Compound; Symmetry; Functional; Heat of formation [eV/atom]
Mg₆Pd₂Zn; P3̄m1, no. 164; r2SCAN; -0.35